{"compound": "SrSnO3", "space_group": "Cmcm", "system": "119Sn Mössbauer spectrum", "method": "r2SCAN meta-GGA", "δ_IS (Sn, rel. to CaSnO3 or SnO2) [mm/s]": 0.22, "Sn quadrupole splitting [mm/s]": -0.58, "EFG tensor eigenvalue V_zz for Sn [×10²¹ V/m²]": 6.77, "EFG asymmetry parameter η at the Sn site": 0.42}
{"compound": "Rh3PtSn", "space_group": "No. 2", "system": "Sn-119 Moessbauer spectrometry", "method": "r2SCAN meta-GGA", "δ_IS (Sn, rel. to CaSnO3 or SnO2) [mm/s]": 1.35, "Sn quadrupole splitting [mm/s]": 0.59, "EFG tensor eigenvalue V_zz for Sn [×10²¹ V/m²]": 6.24, "EFG asymmetry parameter η at the Sn site": 0.98}
{"compound": "Ag3SnCl7", "space_group": "Cm", "system": "119Sn Mössbauer spectrum", "method": "r²SCAN+rVV10", "δ_IS (Sn, rel. to CaSnO3 or SnO2) [mm/s]": 0.84, "Sn quadrupole splitting [mm/s]": -0.14, "EFG tensor eigenvalue V_zz for Sn [×10²¹ V/m²]": 1.65, "EFG asymmetry parameter η at the Sn site": 0.31}
{"compound": "Ni3Sn", "space_group": "No. 59", "system": "Sn-119 Moessbauer spectrometry", "method": "r2SCAN meta-GGA", "δ_IS (Sn, rel. to CaSnO3 or SnO2) [mm/s]": 1.26, "Sn quadrupole splitting [mm/s]": 0.14, "EFG tensor eigenvalue V_zz for Sn [×10²¹ V/m²]": -1.71, "EFG asymmetry parameter η at the Sn site": 0.32}
{"compound": "Al2SnSe4", "space_group": "Cccm", "system": "119Sn Mössbauer spectrum", "method": "r²SCAN+rVV10", "δ_IS (Sn, rel. to CaSnO3 or SnO2) [mm/s]": 4.01, "Sn quadrupole splitting [mm/s]": -0.26, "EFG tensor eigenvalue V_zz for Sn [×10²¹ V/m²]": 2.76, "EFG asymmetry parameter η at the Sn site": 0.90}
{"compound": "Cu2BeSnSe4", "space_group": "No. 82", "system": "Sn-119 Moessbauer spectrometry", "method": "r2SCAN meta-GGA", "δ_IS (Sn, rel. to CaSnO3 or SnO2) [mm/s]": 1.89, "Sn quadrupole splitting [mm/s]": 0.16, "EFG tensor eigenvalue V_zz for Sn [×10²¹ V/m²]": -1.89, "EFG asymmetry parameter η at the Sn site": 0.00}
{"compound": "AgScSnSe3", "space_group": "Cmcm", "system": "119Sn Mössbauer spectrum", "method": "r2SCAN meta-GGA", "δ_IS (Sn, rel. to CaSnO3 or SnO2) [mm/s]": 3.09, "Sn quadrupole splitting [mm/s]": 1.06, "EFG tensor eigenvalue V_zz for Sn [×10²¹ V/m²]": -11.6, "EFG asymmetry parameter η at the Sn site": 0.82}
{"compound": "Pb4SnPoS4", "space_group": "No. 160", "system": "Sn-119 Moessbauer spectrometry", "method": "r²SCAN+rVV10", "δ_IS (Sn, rel. to CaSnO3 or SnO2) [mm/s]": 3.65, "Sn quadrupole splitting [mm/s]": 0.07, "EFG tensor eigenvalue V_zz for Sn [×10²¹ V/m²]": -0.88, "EFG asymmetry parameter η at the Sn site": 0.00}
{"compound": "SnSO4", "space_group": "No. 14", "system": "Sn-119 Moessbauer spectrometry", "method": "r2SCAN meta-GGA", "δ_IS (Sn, rel. to CaSnO3 or SnO2) [mm/s]": 3.84, "Sn quadrupole splitting [mm/s]": 1.48, "EFG tensor eigenvalue V_zz for Sn [×10²¹ V/m²]": -17.8, "EFG asymmetry parameter η at the Sn site": 0.07}
{"compound": "TlNpSnBr6", "space_group": "P-31c", "system": "119Sn Mössbauer spectrum", "method": "r2SCAN meta-GGA", "δ_IS (Sn, rel. to CaSnO3 or SnO2) [mm/s]": 4.24, "Sn quadrupole splitting [mm/s]": -0.01, "EFG tensor eigenvalue V_zz for Sn [×10²¹ V/m²]": 0.121, "EFG asymmetry parameter η at the Sn site": 0.00}
{"compound": "cubic perovskite BaSnO3", "system": "Sn-119 Moessbauer spectrometry", "method": "r2SCAN meta-GGA", "δ_IS (Sn, rel. to CaSnO3 or SnO2) [mm/s]": 0.02, "Sn quadrupole splitting [mm/s]": 0.00}
{"compound": "FeRhSn4", "space_group": "No. 97", "system": "Sn-119 Moessbauer spectrometry", "method": "r2SCAN meta-GGA", "δ_IS (Sn, rel. to CaSnO3 or SnO2) [mm/s]": 2.16}